With r2SCAN meta-GGA, we obtain for Ge7C (Pmm2) a lattice constant a of 3.815 Å, a lattice constant b of 7.671 Å and a lattice constant c of 5.397 Å.
In experiments on ZnGa2Se4 (defect chalcopyrite, I-4), the density is 5.21 g/cm³ (structure assignment uncertain). With DFT (PBEsol), we obtain for ZnGa2Se4 (Fd-3m) a lattice constant a of 10.65 Å, a density of 5.720 g/cm³, a mean distance to the nearest neighbour of 2.493 Å and a mean distance from Ga to its 6 nearest neighbours of 2.579 Å.
Calculations on the point defect Hf_Zr in Cs2Cu2Te4Zr (C222, orthorhombic) (1 in 4) with r2SCAN meta-GGA yield a lattice constant a of 6.286 Å, a lattice constant b of 15.55 Å, a lattice constant c of 6.286 Å, a mean distance from the doped site to its 4 nearest neighbours of 2.714 Å and a change in volume per atom of -0.129 %.
With r2SCAN meta-GGA, we obtain for the point defect Al_Ga in GaOY3 (Cmcm, orthorhombic) (1 in 6) a lattice constant a of 3.682 Å, a lattice constant b of 12.30 Å, a lattice constant c of 9.384 Å, a mean distance from the doped site to its 8 nearest neighbours of 3.087 Å and a change in volume per atom of 0.395 %.
With r2SCAN meta-GGA, we obtain for the point defect Li_Ag in AgAl7 (Fm-3m, cubic) (1 in 4) a lattice constant a of 8.015 Å, a mean distance from the doped site to its 12 nearest neighbours of 2.810 Å and a change in volume per atom of -0.170 %.
Calculations on Co3Rh2 (R-3m, rhombohedral) with r2SCAN meta-GGA yield a lattice constant a of 2.614 Å, a lattice constant c of 31.27 Å, a density of 10.30 g/cm³, a mean distance to the nearest neighbour of 2.540 Å and a shortest distance between two atoms of 2.458 Å.
With r2SCAN meta-GGA, we obtain for the point defect Au_Ag in Ag2Mg13 (P-1, triclinic) (1 in 6) a lattice constant a of 5.863 Å, a lattice constant b of 7.531 Å, a lattice constant c of 8.028 Å, a mean distance from the doped site to its 9 nearest neighbours of 2.882 Å and a change in volume per atom of -0.203 %.
Calculations on the point defect Al_Mg in spinel Mg2O4V (1 in 8) with DFT (PBEsol) yield a lattice constant a of 8.297 Å, a mean distance from the doped site to its 6 nearest neighbours of 1.937 Å and a change in volume per atom of -1.100 %.
With HSE06 hybrid DFT, we obtain for AlAsS4 (I-4, tetragonal) a lattice constant a of 5.763 Å, a lattice constant c of 8.916 Å, a density of 2.581 g/cm³, a mean distance to the nearest neighbour of 2.191 Å and a mean distance from Al to its 4 nearest neighbours of 2.267 Å.
With DFT (PBEsol), we obtain for the point defect Mg_V in ZnV2O6 (zinc metavanadate) (C2, monoclinic) (1 in 8) a lattice constant a of 9.823 Å, a lattice constant b of 3.578 Å, a lattice constant c of 6.869 Å, a mean distance from the doped site to its 2 nearest neighbours of 1.961 Å and a change in volume per atom of 0.211 %.
Calculations on BaBi3 (Pm-3m, cubic) with r2SCAN meta-GGA yield a lattice constant a of 5.140 Å.
With r2SCAN meta-GGA, we obtain for Cd2HgSTe2 (I-4m2, tetragonal) a lattice constant a of 4.502 Å, a lattice constant c of 18.83 Å, a density of 6.202 g/cm³, a mean distance to the nearest neighbour of 2.712 Å and a mean distance from S to its 4 nearest neighbours of 2.606 Å.
Calculations on the point defect Ga_Al (site 1 of 2) in AlCu3 (P3m1, trigonal) (12.5% Ga) with r2SCAN meta-GGA (remark: doubtful: differences from other cells or methods may come from unequal k-meshes, smearings or other settings) yield a lattice constant a of 2.637 Å and a lattice constant c of 16.39 Å.
Calculations on the point defect Hg_Al in MnAl (manganese aluminum) (Pm-3m, cubic) (1 in 16) with DFT (PBEsol) yield a lattice constant a of 2.933 Å, a mean distance from the doped site to its 8 nearest neighbours of 2.609 Å and a change in volume per atom of 2.016 %.
Measurements on Zr (α, hexagonal, P63/mmc) find a density of 6.45 g/cm³ (293 K). With r2SCAN meta-GGA, we obtain for fcc zirconium a lattice constant a of 4.536 Å, a density of 6.493 g/cm³, a mean distance to the nearest neighbour of 3.207 Å and a shortest distance between two atoms of 3.207 Å.
Calculations on the point defect H_O in OZr3 (P6322, hexagonal) (1 in 6) with r2SCAN meta-GGA yield a lattice constant a of 5.654 Å, a lattice constant c of 5.201 Å, a mean distance from the doped site to its 6 nearest neighbours of 2.308 Å and a change in volume per atom of 0.218 %.
With r2SCAN meta-GGA, we obtain for AlAs4Ga5P2 (Pmm2, orthorhombic) a lattice constant a of 3.957 Å, a lattice constant b of 3.957 Å and a lattice constant c of 16.80 Å.
Calculations on the point defect P_Ge in GeLaSeY (R3m, rhombohedral) (1 in 7) with r2SCAN meta-GGA yield a lattice constant a of 4.253 Å, a lattice constant c of 20.93 Å, a mean distance from the doped site to its 6 nearest neighbours of 2.940 Å and a change in volume per atom of -0.969 %.
Calculations on the point defect Ga_Ge in CGeSi6 (R3m, rhombohedral) (1 in 4) with r2SCAN meta-GGA yield a lattice constant a of 3.696 Å, a lattice constant c of 36.71 Å, a mean distance from the doped site to its 4 nearest neighbours of 2.298 Å and a change in volume per atom of -0.283 %.
With r2SCAN meta-GGA, we obtain for Ir4CoAl5 (P4/mmm) a lattice constant a of 2.969 Å and a lattice constant c of 14.78 Å.
Calculations on the point defect In_Ga in CdGaNO (Pca21, orthorhombic) (1 in 8) with r2SCAN meta-GGA yield a lattice constant a of 5.854 Å, a lattice constant b of 6.943 Å, a lattice constant c of 5.402 Å, a mean distance from the doped site to its 4 nearest neighbours of 2.110 Å and a change in volume per atom of 2.260 %.
Calculations on Sr2PdZn5 (P21/m) with DFT (PBEsol) yield a lattice constant a of 4.473 Å, a lattice constant b of 9.053 Å and a lattice constant c of 8.407 Å.
Calculations on ordered CdS0.75Se0.25 (Cm, monoclinic) with HSE06 hybrid DFT yield a lattice constant a of 7.291 Å, a lattice constant b of 4.208 Å, a lattice constant c of 13.97 Å, a density of 4.915 g/cm³, a mean distance to the nearest neighbour of 2.562 Å and a mean distance from Se to its 4 nearest neighbours of 2.633 Å.
Calculations on the point defect Pb_Ti (14-fold site) in NiTi2 (Fd-3m, cubic) (1 in 16) with r2SCAN meta-GGA yield a lattice constant a of 11.28 Å, a mean distance from the doped site to its 14 nearest neighbours of 2.935 Å and a change in volume per atom of 1.108 %.
With HSE06 hybrid DFT, we obtain for GeIKO6 (P312, trigonal) a lattice constant a of 5.020 Å, a lattice constant c of 6.097 Å, a density of 4.176 g/cm³, a mean distance to the nearest neighbour of 1.979 Å and a shortest distance between two atoms of 1.879 Å.
With r2SCAN meta-GGA, we obtain for the point defect Al_Ga in Ag4AuGa (Amm2, orthorhombic) (1 in 6) a lattice constant a of 4.702 Å, a lattice constant b of 2.919 Å, a lattice constant c of 14.92 Å, a mean distance from the doped site to its 12 nearest neighbours of 2.861 Å and a change in volume per atom of -0.203 %.
Calculations on a (101)-oriented film of Au3MgZr2 (about 12 Å thick ({301} on the underlying tetragonal axes)) with DFT (PBEsol) yield a lattice constant a of 3.109 Å, a lattice constant b of 11.84 Å, a mean distance to the nearest neighbour of 2.825 Å and a height between the outermost atoms of 10.96 Å.
With DFT (PBEsol), we obtain for Sn substituting for Cu (site 2 of 2) in Cu3AsS4 (Pmn21) (1 in 12) a lattice constant a of 7.480 Å, a lattice constant b of 6.432 Å, a lattice constant c of 6.175 Å, a mean distance from the doped site to its 4 nearest neighbours of 2.424 Å and a change in volume per atom of 4.858 %.
With HSE06 hybrid DFT, we obtain for the point defect Mg_Cr (4-fold site) in Ca2Cr2O5 (Cm, monoclinic) (1 in 8) (remark: not the ground state) a lattice constant a of 7.730 Å, a lattice constant b of 14.78 Å, a lattice constant c of 5.367 Å, a mean distance from the doped site to its 4 nearest neighbours of 1.959 Å and a change in volume per atom of -0.021 %.
Calculations on SrMg2Rh (Cmcm) with r2SCAN meta-GGA yield a lattice constant a of 4.325 Å, a lattice constant b of 11.22 Å, a lattice constant c of 8.075 Å, a density of 4.052 g/cm³, a mean distance to the nearest neighbour of 2.831 Å and a shortest distance between two atoms of 2.716 Å.
With r2SCAN meta-GGA, we obtain for Rh2V (Fmmm, orthorhombic) a lattice constant a of 3.839 Å, a lattice constant b of 3.845 Å, a lattice constant c of 11.02 Å, a density of 10.48 g/cm³, a mean distance to the nearest neighbour of 2.587 Å and a mean distance from V to its 12 nearest neighbours of 2.631 Å.
Calculations on Ba substituting for Sr (12-fold site) in Sr3Pt4Ge2 (C2/m) (1 in 9) with r2SCAN meta-GGA yield a lattice constant a of 11.55 Å, a lattice constant b of 4.330 Å, a lattice constant c of 9.131 Å, a mean distance from the doped site to its 12 nearest neighbours of 3.451 Å and a change in volume per atom of 1.199 %.